Ag2HfCl6, neutral Cl-site vacancy (V_Cl) in a sheet, calculated in a cell of 36 atoms by HSE06 hybrid DFT -> computed width of the largest electronic gap close to E_F 2.232 eV, computed energy of the lowest unoccupied state relative to the highest occupied state 1.235 eV, total spin moment per cell 1 μ_B, maximum spin magnetic moment on a single atom 0.145 μ_B
SrO2 [No. 63] by mTASK -> computed width of the largest electronic gap close to E_F 5.219 eV, computed energy of the lowest unoccupied state relative to the highest occupied state 5.219 eV
CsBeBr3 [No. 36], Te-on-Br substitution (Te_Br) (next to 2 Be), 1-in-18 replacement by DSH (remark: doubtful) -> computed width of the largest electronic gap close to E_F 3.429 eV
Ca2Ta2O7 [No. 12], vanadium-on-Ta substitution, 1-in-6 replacement by HSE06 hybrid DFT -> computed width of the largest electronic gap close to E_F 5.093 eV, computed energy of the lowest unoccupied state relative to the highest occupied state 5.093 eV
BaSr2CaTe4 [No. 10], Sb-on-Te substitution (Sb_Te) (next to 1 Ba, 2 Ca and 3 Sr), 1-in-16 replacement by HSE06 hybrid DFT -> computed width of the largest electronic gap close to E_F 1.216 eV, computed energy of the lowest unoccupied state relative to the highest occupied state 0.692 eV, total spin moment per cell 1 μ_B, maximum spin magnetic moment on a single atom 0.541 μ_B
MgAg2InF7 [Imma], Cd substituting for In, 1 in 4 by DD-r2SCANH -> computed width of the largest electronic gap close to E_F 3.242 eV, computed energy of the lowest unoccupied state relative to the highest occupied state 2.291 eV, total spin moment per cell 1 μ_B, maximum spin magnetic moment on a single atom 0.710 μ_B
Zn3Sn2O7 [No. 36], Mg-on-Zn substitution (Mg_Zn) (site 2 of 2), 1-in-12 replacement by HSE06 hybrid DFT -> computed width of the largest electronic gap close to E_F 3.098 eV, computed energy of the lowest unoccupied state relative to the highest occupied state 3.098 eV
CdZnO2 [P-4m2] by HSE06 hybrid DFT -> computed width of the largest electronic gap close to E_F 1.441 eV, computed energy of the lowest unoccupied state relative to the highest occupied state 1.441 eV